When a (110)-oriented film of tantalum metal (roughly 9 Å in thickness, outermost Ta sites occupied by Ti) is calculated with GGA-PBEsol, the density of states within about 0.2 eV of the Fermi level is 1.688 states/eV per atom, the spin polarisation near the Fermi level is 3.92 % and the largest spin moment on one atom is 0.980 μB.
We ran WC on the (010) surface of ordered NbAs0.5P0.5 (Imm2) (8.5 Å thick film) and found that its density of states within about 0.2 eV of the Fermi level is 0.711 states/eV per atom.
When the (110) surface of CuInAl (Fmmm) (8.8 Å film) is calculated with GGA-PBE, the density of states within about 0.2 eV of the Fermi level is 0.372 states/eV per atom.
When the (100) surface of CaMnSi (P4/nmm) (7.9 Å thick film) is calculated with GGA-PBE, the density of states within about 0.2 eV of the Fermi level is 0.582 states/eV per atom, the spin polarisation near the Fermi level is 6.52 % and the largest spin moment on one atom is 2.530 μB.
When a sheet of 3R-TaSe2 (R3m) (2 layers) is calculated with PBE+D3(BJ), the density of states within about 0.2 eV of the Fermi level is 0.787 states/eV per atom.
When the (110) surface of Ru2Co3Si5 (P4/mmm) (4.1 Å thick film) is calculated with r2SCAN meta-GGA, the density of states within about 0.2 eV of the Fermi level is 0.610 states/eV per atom.
When the (110) surface of TiAg (P4/nmm) (4.0 Å thick film) is calculated with r2SCAN meta-GGA, the density of states within about 0.2 eV of the Fermi level is 1.185 states/eV per atom.
We ran GGA-PBE on the (110) surface of In2AgSn (P4/mmm) (7.0 Å film) and found that its density of states within about 0.2 eV of the Fermi level is 0.458 states/eV per atom.
When MnPdTe2 (P-3m1) is calculated with GGA-PBEsol, the density of states within about 0.2 eV of the Fermi level is 0.529 states/eV per atom, the spin polarisation near the Fermi level is 13.40 % and the largest spin moment on one atom is 3.494 μB.
We ran GGA-PBEsol on a (0001)-oriented film of ordered Mg0.25Cd0.75 (roughly 10 Å in thickness, outermost Mg sites occupied by Sc) (remark: doubtful) and found that its density of states within about 0.2 eV of the Fermi level is 0.662 states/eV per atom.
We ran GGA-PBEsol on the (110) surface of MnCoPtNi (Pmm2) (6.4 Å thick film) and found that its density of states within about 0.2 eV of the Fermi level is 1.138 states/eV per atom, its spin polarisation near the Fermi level is -42.68 % and its largest spin moment on one atom is 3.574 μB.
We ran LDA (VWN) on a sheet of NbSSe (R3m) (4 layers) and found that its density of states within about 0.2 eV of the Fermi level is 0.893 states/eV per atom.
We ran r2SCAN meta-GGA on a (010)-oriented film of Sc2Pt3Si2 (roughly 13 Å in thickness, outermost Sc sites occupied by Hf) and found that its density of states within about 0.2 eV of the Fermi level is 0.342 states/eV per atom.
We ran RPBE on the (10-10) surface of ordered Zr0.5Ti0.5N (R-3m) (4.5 Å thick film) and found that its density of states within about 0.2 eV of the Fermi level is 0.436 states/eV per atom.
We ran GGA-PBE on NbTaSi2 (Amm2) and found that its density of states within about 0.2 eV of the Fermi level is 0.387 states/eV per atom and its mean Fermi velocity is 6.794 10⁵ m/s.
When the (11-20) surface of Cu6Zn (R-3m) (5.1 Å film) is calculated with WC, the density of states within about 0.2 eV of the Fermi level is 0.351 states/eV per atom.
When a sheet of WMoTe4 (Pmn21) (2 layers) is calculated with optB88-vdW, the density of states within about 0.2 eV of the Fermi level is 0.217 states/eV per atom.
When the (110) surface of TiCrN2 (P4/mmm) (8.3 Å thick film) is calculated with GGA-PBEsol, the density of states within about 0.2 eV of the Fermi level is 0.447 states/eV per atom, the spin polarisation near the Fermi level is 27.46 % and the largest spin moment on one atom is 2.555 μB.
We ran RPBE on the (100) surface of TiTaGeSi3 (C2) (8.5 Å thick film) and found that its density of states within about 0.2 eV of the Fermi level is 0.531 states/eV per atom.
When indium metal (P6_3/mmc) is calculated with DFT-LDA (remark: doubtful), the density of states within about 0.2 eV of the Fermi level is 0.440 states/eV per atom and the mean Fermi velocity is 10.61 10⁵ m/s.
We ran GGA-PBEsol on the (0001) surface of TaGeSi (P3212) (6.6 Å film) and found that its density of states within about 0.2 eV of the Fermi level is 0.747 states/eV per atom.
When the (010) surface of Fe3CoPdNi (Amm2) (3.6 Å thick film) is calculated with AM05, the density of states within about 0.2 eV of the Fermi level is 1.114 states/eV per atom, the spin polarisation near the Fermi level is -65.83 % and the largest spin moment on one atom is 2.986 μB.
We ran DFT-LDA on the (110) surface of MoSi2-type Ti2Zn (I4/mmm) (10.6 Å film) and found that its density of states within about 0.2 eV of the Fermi level is 1.368 states/eV per atom.
We ran r2SCAN meta-GGA on the (10-10) surface of PdAuSn2 (P-3m1) (7.3 Å thick film) (remark: doubtful: the k-mesh, or the interpolation on it, may be too coarse) and found that its density of states within about 0.2 eV of the Fermi level is 0.409 states/eV per atom.